Simulation summary

Crystal, Space group, Method, Mean atomic volume [Å^3/atom]
AuIn4P2, C2/m, PBEsol, 23.3